bare amorphous HfO2, surface O atom (bonded to 2 Hf, and to Hf of the adsorbate; 0.5 Å below the adsorbate-free surface's top heavy atom) beside reacted HfCl4 (split into Cl3Hf (on Hf and O) and Cl (on Hf)), coverage 0.84 per nm² by HSE06 ΔSCF on r²SCAN+rVV10 geometries (remark: its lab check passed, but had no case like this; one small patch, and a learned potential made the glass; other products may be lower) → O 1s BE (vs. E_vac of the adsorbate-free surface, one-point calibration to experiment) 536.01 eV, ΔEB(O 1s) relative to the substrate line 0.39 eV
bare GaP(110) surface, reaction Mg (adatom) + Ga (top layer) → Mg (top layer) + Ga (adatom) (incorporation of an adatom), 1.25 nm² slab cell by r²SCAN+rVV10 → Bader atomic charge of the Mg adatom 1.40 e, Bader charge of Mg in the topmost layer 1.59 e
hafnon (HfO4Si), H–Al defect pair (H_i–Al_Si), charge -1, spin 1/2, about C1 symmetry, nucleus: O with 1 Al at 1.74 Å and 2 Hf at 2.04 to 2.15 Å, 2.13 Å from the atom with the most spin by DFT-HSE06 (remark: this charge is never the stable one) → ¹⁷O HFC principal value Aii (lowest in magnitude) -29.6 MHz, principal component of A(¹⁷O) with the second-largest magnitude -29.6 MHz, largest-magnitude principal value of the ¹⁷O hyperfine tensor -58.2 MHz, core spin-polarisation contribution to A_iso(¹⁷O) 7.22 MHz
uncovered (110) face of tantalum, O atom (in C4O4W; bonded to C) of the adsorbed product of the step W(CO)5* → W(CO)4* + CO* (earlier: W(CO)6 dissociates at its bond to CO), at a coverage of 0.81/nm² by r²SCAN+rVV10 (remark: the product may have lower forms) → r(O-C) 1.15 Å, height z (z = 0 at the top heavy atom of the adsorbate-free surface) 4.6 Å
isolated Ir adatom on a 1T-HfSe2 monolayer by r²SCAN+rVV10 (remark: this method missed its lab check on barriers; may depend on the cell and k-mesh) → minimum activation energy for surface diffusion by hopping 0.414 eV
(2×2)-O_fcc/Ir(111) at θ_O = 0.25, Ga atom (bonded to 3 Cl, and to O of the surface) of intact adsorbed GaCl3, at a coverage of 0.98/nm² by PBEsol ΔSCF on r²SCAN+rVV10 geometries (remark: its lab check passed, but had no case like this; its calibration, in a metal, may not carry over; at best metastable, as a reacted form is lower) → EB(Ga 2p3/2) (EF = 0, calibrated to one experimental line) 1117.45 eV
prereaction adduct in the vapor-phase silylation ReCl5 + SiH2Cl2 → Re(SiHCl2)Cl4 + HCl, spin triplet by PW6B95-D3(BJ)//ωB97X-D3(BJ) (ωB97X-V for some structures) (remark: not checked against measurements; strong spin-orbit coupling is left out) → enthalpy minus the summed enthalpies of the isolated reactants, all at 298 K -15.0 kJ/mol
the reaction HCOOH* → COOH* + H* on Rh(211) precovered with 2.8 CH2CHCH2 per nm², 1.07 nm² cell by optB88-vdW//rev-vdW-DF2 (remark: the same calculation in rev-vdW-DF2 missed its lab check on clean surfaces' barriers; the layer rearranges into a higher form than its reference, and a lower one may exist) → reaction barrier measured from the adsorbed reactant 0.35 eV, reverse Ea relative to isolated adsorbed products 0.92 eV, change in transition-state energy from the clean surface, with both energies relative to the gas 0.49 eV
CHf (Fm-3m, no. 225), dissolved Rh, Δμi ≤ 0 and vacancy E_f ≥ 0 as the only bounds on the rich limits, no limits from other compounds by optB86b-vdW on r²SCAN geometries (remark: the same calculation in r2SCAN missed its lab check) → Hf-rich equilibrium activation enthalpy of diffusion via V_C, with its most stable site as the zero of energy 2.87 eV, equilibrium activation energy for diffusion by the C vacancy mechanism, relative to its most stable site (C-rich limit) 6.81 eV
Al3Hf (I4/mmm, no. 139), D0_22 structure, 0.2 at.% excess Al by RPBE + transition-state theory with r²SCAN vibrations (remark: the same calculation in r2SCAN missed its lab check on diffusion in compounds; a lower path may exist) → Ea(Hf, ∥ c, 300 °C) for net transport, non-tracer 4.38 eV, log10 of the mass-transport (non-tracer) diffusion coefficient of Hf along the c axis in cm²/s at 100 °C -60.6, log10 of the mass-transport (non-tracer) diffusion coefficient of Hf along the c axis in cm²/s at 300 °C -40.1, log10 of the mass-transport (non-tracer) diffusion coefficient of Hf along the c axis in cm²/s at 400 °C -34.4
clean Al(111) single-crystal surface, ordered monolayer of the alcohol C8H18O (R-OH → RO* + ½ H2, R = octyl), 4.84 × 10¹⁴ molecules/cm², 1 per cell by optB88-vdW on rev-vdW-DF2 geometries (remark: not checked against measurements; a thicker slab binds a little more weakly) → reaction energy per molecule relative to the uncoated surface and gas-phase molecules (negative = favorable) -1.96 eV
interstitial H atom close to the interface of HfO2/SiO2 with Si0.5Ge0.5(001) pseudomorphically strained to Si, 0.6 Å into the amorphous SiO2 from interface 1, the upper (001) face of Si0.5Ge0.5 against SiO2, bonded to 1 Ge + 1 Si at charge +1, bonded to 1 Si at charge -1 by DFT-HSE06 (remark: one site in one model; its depth differs with its charge) → M_tot (spin) for charge state +1 0.00 μ_B, nearest-neighbour distance of the H atom (H–Si), q = +1 1.591 Å, net atomic charge on the H atom from IAO population analysis, charge state +1 -0.15 e
rearranged clean β-Si3N4(0001) + 12.0 Cl(ads) per nm², reaction 1/2 Cl2(g) → Cl(surface), lateral cell area of 1.50 nm² by rev-vdW-DF2//r²SCAN+rVV10 (remark: not checked against measurements; a rebuilt layer, which a real surface needn't reach; its edge-sharing tetrahedra may be unusually reactive) → avg. reaction energy, zero to current coverage -1.43 eV, average reaction energy from 9.3 per nm² to this coverage -0.86 eV
amorphous 1:3:6 indium-gallium-zinc oxide, O atom (bonded to 1 In, 1 Ga and 1 Zn; 2.47 Å from the defect) at interstitial H (charge -1; as H on metal; nearest metals Zn at 1.6 Å, In at 2.2 Å, Zn at 2.6 Å, Ga at 2.7 Å and Ga at 3.1 Å) by HSE06 on r²SCAN geometries (remark: such values missed their lab check; a learned potential made the glass; usually not the lowest form at this charge; includes a lasting rearrangement of the glass) → C_Q(¹⁷O) 3.99 MHz
clean Cu(100) single-crystal surface, ordered monolayer of the carboxylic acid C12H22O2 (R-COOH → RCOO* + ½ H2, R = undec-10-enyl), 3.94 × 10¹⁴ molecules/cm², 1 per cell by rev-vdW-DF2 (remark: this kind of calculation missed its lab check; such changes were mostly too negative) → ΔWF upon coating -0.48 eV
WF6 on clean α-Al2O3(1-102), molecular adsorption, coverage 0.82 nm⁻² by RPBE-D3//r²SCAN+rVV10 (remark: not checked against measurements; partly dissociated, with a bond stretched by over 18%; a bond of the surface opens) → adsorption energy (negative if bound) -2.36 eV
single Sn adatom on clean NiSi(010) (Pnma setting with b as the shortest axis) by rev-vdW-DF2 (remark: the same calculation in r2SCAN+rVV10 missed its lab check on barriers; probably depends on the cell's size; the thin slab distorts; the surface is metastable, as it has a lower form) → minimum activation energy for surface diffusion by hopping 0.619 eV, Ea for hopping along the second-fastest diffusion direction 0.673 eV
amorphous ternary oxide containing indium and gallium in a mole ratio of 1 to 5, Ga atom (neighbours O at 1.82, 1.87 and 1.91 Å; nearest metal Ga at 2.85 Å; 2.47 Å from the defect) with the most spin in its sphere at an O vacancy holding one H (charge 0; as H on metal; the missing O was bonded to 3 Ga; nearest metals Ga at 1.9 Å, Ga at 1.9 Å, Ga at 2.5 Å, Ga at 3.3 Å and Ga at 3.5 Å) by LAK on r²SCAN geometries (remark: a learned potential made the glass; this form is never the stable one in HSE06) → s-projected atomic spin population (PAW sphere) 0.122 electrons, l = 1 projected spin population in the atom's PAW augmentation sphere 0.112 electrons, d-orbital spin population in the atom's PAW sphere 0.012 electrons
fluorite CaF2, vacancy–La defect pair (V_Ca–La_Ca), ground-state configuration in each charge state by DD-r²SCAN (remark: not checked against measurements) → lowest principal value of the force dipole tensor at defect charge q = -1, Fermi level at the top of the valence band (positive when it dilates the crystal) 11.2 eV, intermediate principal value of the elastic dipole tensor (positive = expansive) for charge state -1, Fermi level at the VBM 12.4 eV, P_max(q = -1, EF = E_VBM), largest eigenvalue of the elastic dipole tensor (positive = expansion) 13.7 eV
α-cristobalite SiO2(101) with 4.9 F per nm², Al atom (bonded to O and 2 C, and to O of the surface) of intact adsorbed AlMe2(OiPr), coverage 0.61 per nm² by PBEsol ΔSCF on r²SCAN+rVV10 geometries (remark: not checked against measurements) → ΔBE(Al 2p3/2) vs. Al bonded to O and 2 C in AlMe2(OiPr) gas 0.47 eV
ZB InP, interstitial Sn atom (Sn_i), in the lowest-energy configuration along its migration path by DFT-PBEsol (remark: a rival form or path lies close; the same calculation in r2SCAN missed its lab check) → minimum principal component of the elastic dipole tensor for q = 0 (positive = expansive) 6.4 eV, second-largest principal component of the elastic dipole tensor for charge state 0 (positive if the defect expands the lattice) 14.2 eV, P1 in the 0 charge state (elastic dipole principal values ordered P1 ≥ P2 ≥ P3, positive for dilatation of the crystal) 21.3 eV
AsGa (F-43m, no. 216), Te on As's site at the Ga core of the Lomer edge dislocation, Burgers vector 1/2⟨110⟩, line along ⟨110⟩, glide plane (001), core structure: 5/7 ring, one defect per 16.0 Å of line by HSE06 on r²SCAN geometries (remark: not checked against measurements; the crystal between the cell's cores is strongly sheared) → equilibrium charge state q at the dislocation core for EF = E_VBM + 47% of Eg 1 e, thermodynamically stable defect charge state in bulk, EF at 47% of the band gap above the VBM 1 e
rutile O2Sn (P4_2/mnm, no. 136), Ta–N defect pair (Ta_Sn–N_O), ground-state configuration in each charge state by DFT-HSE06 (remark: the pair may not be bound; the supercell may bias an open shell's anisotropy; its two charges lie on unlike sites or axes; not checked against measurements) → (+1/0) charge transition level above the VBM at -1.5% hydrostatic volume change 1.522 eV, (+1/0) charge transition level above the VBM at +1.5% hydrostatic volume change 1.568 eV, ε(+1/0) − E_VBM at -2% biaxial (001) strain 1.476 eV, ε(+1/0) − E_VBM at +2% biaxial (001) strain 1.623 eV, thermodynamic transition level ε(+1/0) relative to the valence band maximum, uniaxial stress along [100] giving -1% strain 1.540 eV, thermodynamic transition level ε(+1/0) relative to the valence band maximum, uniaxial stress along [100] giving +1% strain 1.555 eV
amorphous ternary oxide containing gallium and zinc in a mole ratio of 2 to 1, O atom (bonded to 2 Ga and 1 Zn; 3.63 Å from the defect) at an O vacancy (charge 0; the missing O was bonded to 2 Ga and 1 Zn; nearest metals Ga at 1.5 Å, Ga at 1.7 Å, Zn at 2.6 Å, Zn at 3.2 Å and Ga at 3.6 Å) by DFT-r2SCAN (remark: not checked against measurements; a learned potential made the glass; with the core hole its sign may differ) → initial-state O 1s core-level binding energy shift relative to the O average in the defect-free film 0.46 eV, initial-state ΔBE(O 1s) vs. the same atom without the defect 0.21 eV